DFT results

At the rVV10 level, CuNiS2 (P-4m2) shows a D_calc of 4.419 g/cm3, an average nearest-neighbor distance ⟨dNN⟩ of 2.277 Å, a unit cell dimension a of 3.840 Å, a c of 4.749 Å and an avg. NN distance at the Cu site (4 neighbors) of 2.277 Å.
At the DFT-r2SCAN level, Nb3TaBC3 (Cm) shows a D_calc of 9.538 g/cm3, an average nearest-neighbor distance ⟨dNN⟩ of 2.078 Å, a unit cell dimension a of 6.336 Å, a cell length b of 6.753 Å, a c of 4.419 Å and a β angle of the conventional unit cell of 111.1 degrees.
At the DFT-r2SCAN level, Ta2NbRh9 (P-3m1) shows a D_calc of 13.24 g/cm3, an average nearest-neighbor distance ⟨dNN⟩ of 2.730 Å, a unit cell dimension a of 5.464 Å, a c of 6.697 Å and an avg. NN distance at the Nb site (12 neighbors) of 2.734 Å.
According to DFT-r2SCAN, In5Ge (P2/m) has a D_calc of 7.093 g/cm3 and an average nearest-neighbor distance ⟨dNN⟩ of 3.088 Å.
According to DFT-r2SCAN, Sc2O (P63mc) has a D_calc of 3.765 g/cm3, an average nearest-neighbor distance ⟨dNN⟩ of 2.226 Å, a unit cell dimension a of 3.218 Å, a c of 10.42 Å and an avg. NN distance at the O site (6 neighbors) of 2.228 Å.
At the DFT-r2SCAN level, Ir2VTaO8 (Immm) shows a D_calc of 9.537 g/cm3, an average nearest-neighbor distance ⟨dNN⟩ of 1.971 Å, a unit cell dimension a of 6.185 Å, a cell length b of 6.446 Å, a c of 6.501 Å and an avg. NN distance at the Ta site (6 neighbors) of 1.984 Å.
According to DFT-r2SCAN, SnSi2C3 (Imm2) has a D_calc of 4.872 g/cm3, an average nearest-neighbor distance ⟨dNN⟩ of 1.923 Å, a unit cell dimension a of 3.222 Å, a cell length b of 9.709 Å, a c of 4.595 Å and an average distance from Si to its 4 nearest neighbors of 1.904 Å.
At the DFT-r2SCAN level, WTi (I4/mmm) shows a D_calc of 11.92 g/cm3, an average nearest-neighbor distance ⟨dNN⟩ of 2.730 Å, a unit cell dimension a of 4.494 Å, a c of 12.78 Å and an avg. NN distance at the W site (8 neighbors) of 2.737 Å.
At the DFT-r2SCAN level, Na2O (Pnma) shows a D_calc of 2.660 g/cm3, an average nearest-neighbor distance ⟨dNN⟩ of 2.330 Å, a unit cell dimension a of 6.017 Å, a cell length b of 3.673 Å, a c of 7.002 Å and an average distance from the Na site to its first coordination shell of 2.375 Å. Measurements on Na2O (Fm-3m) find a density of 2.36 g/cm³.
According to DFT-r2SCAN, Zr2C (P-31m) has a D_calc of 6.323 g/cm3, an average nearest-neighbor distance ⟨dNN⟩ of 2.322 Å, a unit cell dimension a of 5.740 Å, a c of 5.370 Å and an avg. NN distance at the C site (6 neighbors) of 2.330 Å.
According to DFT-HSE06, La2TaNbS8 (C2) has a D_calc of 4.776 g/cm3, an average nearest-neighbor distance ⟨dNN⟩ of 2.449 Å, a unit cell dimension a of 8.152 Å, a cell length b of 13.82 Å, a c of 6.178 Å and a β angle of the conventional unit cell of 126.1 degrees.
According to DFT-PBEsol, AlZn3 (I4/mmm) has a D_calc of 6.275 g/cm3, an average nearest-neighbor distance ⟨dNN⟩ of 2.750 Å, a unit cell dimension a of 3.889 Å, a c of 7.807 Å and an avg. NN distance at the Zn site (12 neighbors) of 2.753 Å.
At the DFT-r2SCAN level, AlTi4Mg3 (P4/mmm) shows a D_calc of 3.359 g/cm3, an average nearest-neighbor distance ⟨dNN⟩ of 2.845 Å, a unit cell dimension a of 3.291 Å, a c of 13.30 Å and an average distance from the Ti site to its first coordination shell of 2.973 Å.
According to DFT-r2SCAN, FeNbO4 (Cmmm) (remark: not the ground state) has a D_calc of 5.295 g/cm3, an average nearest-neighbor distance ⟨dNN⟩ of 1.984 Å, a unit cell dimension a of 6.534 Å, a cell length b of 6.693 Å, a c of 3.051 Å and an avg. NN distance at the Fe site (6 neighbors) of 2.021 Å.
According to DFT-r2SCAN, LuFeO3 (R-3c) has a D_calc of 8.313 g/cm3, an average nearest-neighbor distance ⟨dNN⟩ of 2.028 Å, a unit cell dimension a of 5.464 Å, a c of 12.92 Å and an average distance from Lu to its 9 nearest neighbors of 2.537 Å. In experiments on LuFeO3 (Pnma), the density is 8.46 g/cm³ (single crystal, X-ray density, X-ray diffraction).
According to DFT-PBEsol, ordered Ag2ZnSiSe3.5S0.5 (P1) has a D_calc of 5.418 g/cm3, an average nearest-neighbor distance ⟨dNN⟩ of 2.346 Å, a unit cell dimension a of 6.623 Å, a cell length b of 6.848 Å, a c of 8.131 Å and an average distance from S to its 4 nearest neighbors of 2.365 Å.
At the DFT-r2SCAN level, GaMn2Cr (Fm-3m) ((001) plane strained biaxially by +2.4%) (remark: doubtful: the run may have ended in a false, metastable or unconverged electronic or spin state) shows a D_calc of 6.249 g/cm3, an average nearest-neighbor distance ⟨dNN⟩ of 2.714 Å, a shortest bond length from Ga to its first coordination sphere of 2.714 Å, a first-shell Ga bond distance (max.) of 2.714 Å and a strain along the (001) plane normal of -0.684 %.
According to DFT-r2SCAN, PtPdTe10 (P-1) has a D_calc of 7.397 g/cm3, an average nearest-neighbor distance ⟨dNN⟩ of 2.809 Å, a unit cell dimension a of 6.660 Å, a cell length b of 7.386 Å, a c of 8.243 Å and an average distance from Pt to its 6 nearest neighbors of 2.740 Å.
According to DFT-r2SCAN, NiPdSi4 (R-3m) has a D_calc of 5.288 g/cm3, an average nearest-neighbor distance ⟨dNN⟩ of 2.366 Å, a unit cell dimension a of 3.936 Å, a c of 19.48 Å and an avg. NN distance at the Pd site (8 neighbors) of 2.468 Å.
According to DFT-PBEsol, ordered CdSe0.5Te0.5 (I-42d) has a D_calc of 5.776 g/cm3, an average nearest-neighbor distance ⟨dNN⟩ of 2.684 Å, a unit cell dimension a of 6.286 Å, a c of 12.55 Å and an average distance from Cd to its 4 nearest neighbors of 2.723 Å.
According to DFT-r2SCAN, Al2LuYO6 (R-3) has a D_calc of 5.533 g/cm3, an average nearest-neighbor distance ⟨dNN⟩ of 1.934 Å, a unit cell dimension a of 5.234 Å, a c of 15.71 Å and an avg. NN distance at the Lu site (6 neighbors) of 2.230 Å.
At the DFT-r2SCAN level, BeTe (P42/mnm) shows a D_calc of 4.760 g/cm3, an average nearest-neighbor distance ⟨dNN⟩ of 2.430 Å, a unit cell dimension a of 6.889 Å, a c of 4.016 Å and an average distance from Te to its 4 nearest neighbors of 2.456 Å. In experiments on BeTe (F-43m), the density is 5.09 g/cm³.
According to DFT-r2SCAN, SnHgAs2 (I-42d) has a D_calc of 6.828 g/cm3, an average nearest-neighbor distance ⟨dNN⟩ of 2.640 Å, a unit cell dimension a of 6.147 Å, a c of 12.08 Å and an avg. NN distance at the Hg site (4 neighbors) of 2.658 Å.
At the DFT-r2SCAN level, ordered In0.5Al1.5NP (Cm) shows a D_calc of 3.732 g/cm3, an average nearest-neighbor distance ⟨dNN⟩ of 2.106 Å, a unit cell dimension a of 13.07 Å, a cell length b of 3.529 Å, a c of 6.205 Å and a β angle of the conventional unit cell of 117.3 degrees.
According to DFT-r2SCAN, ZrNaPO5 (C2/c) has a D_calc of 3.647 g/cm3, an average nearest-neighbor distance ⟨dNN⟩ of 1.737 Å, a unit cell dimension a of 6.946 Å, a cell length b of 8.746 Å, a c of 7.461 Å and a β angle of the conventional unit cell of 115.2 degrees.
According to DFT-r2SCAN, AlScY2O6 (R-3) has a D_calc of 5.075 g/cm3, an average nearest-neighbor distance ⟨dNN⟩ of 1.986 Å, a unit cell dimension a of 5.476 Å, a c of 13.07 Å and an avg. NN distance at the Y site (3 neighbors) of 2.227 Å.
According to DFT-r2SCAN, MoHfC (P31m) has a D_calc of 11.33 g/cm3, an average nearest-neighbor distance ⟨dNN⟩ of 2.172 Å, a unit cell dimension a of 5.420 Å, a c of 4.952 Å and an avg. NN distance at the Hf site (3 neighbors) of 2.256 Å.
According to DFT-r2SCAN, AlNiMoW (F-43m) has a D_calc of 10.71 g/cm3, an average nearest-neighbor distance ⟨dNN⟩ of 2.640 Å, a unit cell dimension a of 6.097 Å and an avg. NN distance at the W site (8 neighbors) of 2.640 Å.
At the DFT-r2SCAN level, Zr2WC2 (R3m) shows a D_calc of 9.291 g/cm3, an average nearest-neighbor distance ⟨dNN⟩ of 2.230 Å, a unit cell dimension a of 3.233 Å, a c of 23.11 Å and an average distance from the Zr site to its first coordination shell of 2.319 Å.
At the DFT-r2SCAN level, ordered Cd0.75Hg0.25SbAs0.5P0.5 (Cm) shows a D_calc of 6.931 g/cm3, an average nearest-neighbor distance ⟨dNN⟩ of 2.754 Å, a unit cell dimension a of 12.30 Å, a cell length b of 7.699 Å, a c of 7.368 Å and a β angle of the conventional unit cell of 121.8 degrees.
At the DFT-r2SCAN level, Al2GaIn3P4As2 (Cm) shows a D_calc of 4.325 g/cm3, an average nearest-neighbor distance ⟨dNN⟩ of 2.431 Å, a unit cell dimension a of 21.02 Å, a cell length b of 4.068 Å, a c of 7.054 Å and a β angle of the conventional unit cell of 109.2 degrees.
According to DFT-r2SCAN, MgHf2O5 (Cmcm) has a D_calc of 7.233 g/cm3, an average nearest-neighbor distance ⟨dNN⟩ of 2.015 Å, a unit cell dimension a of 3.953 Å, a cell length b of 10.30 Å, a c of 10.41 Å and an average distance from Hf to its 6 nearest neighbors of 2.091 Å.